Within rVV10, Hg3ZrSe2Cl6 in P21/c is found to have a calculated largest spacing between adjacent energy levels near the Fermi level of 2.471 eV and a calculated HOMO-LUMO gap of 2.471 eV. Within r²SCAN+rVV10, a selenium atom occupying a sulfur lattice site (site 2 of 3) in a sheet of W₂S₃Te (doped with 4.17% selenium) is found to have a calculated largest spacing between adjacent energy levels near the Fermi level of 1.687 eV and a calculated HOMO-LUMO gap of 1.687 eV. Li₅PbNb₂O₈ in P2 (dopants close together) was studied in HSE06 (remark: doubtful), where its calculated largest spacing between adjacent energy levels near the Fermi level equals 2.593 eV and its net spin magnetic moment per cell equals 0.000 μ_B. K₂NaCrF₆ in Fm3̄m was studied in RS-DDH, where its calculated largest spacing between adjacent energy levels near the Fermi level equals 9.110 eV, its calculated HOMO-LUMO gap equals 9.110 eV and its highest spin magnetic moment among all atomic sites equals 2.588 μ_B. Cd4SiSe6 in Cc was studied in DD-r²SCANH, where its calculated largest spacing between adjacent energy levels near the Fermi level equals 2.038 eV and its calculated HOMO-LUMO gap equals 2.038 eV. When Cd4SiSe6 (Cc) is measured, the band gap is 1.95 eV (monoclinic). TlPbI₃ in Cmcm was studied in r2SCAN, where its calculated largest spacing between adjacent energy levels near the Fermi level equals 2.529 eV and its calculated HOMO-LUMO gap equals 2.529 eV. As measured, it has a band gap of 2.3 eV (indirect). Within r²SCAN+D3(BJ), a tin atom occupying a selenium lattice site in 2H-WSe₂ in P6₃/mmc (on 1 of 16 sublattice sites) is found to have a calculated largest spacing between adjacent energy levels near the Fermi level of 0.574 eV and a calculated HOMO-LUMO gap of 0.000 eV. Measurements on WSe2 (P63/mmc) find a band gap of 1.2 eV (n-type). Within r²SCAN+rVV10, AgHgSI in P2₁2₁2₁ is found to have a calculated largest spacing between adjacent energy levels near the Fermi level of 1.763 eV and a calculated HOMO-LUMO gap of 1.763 eV.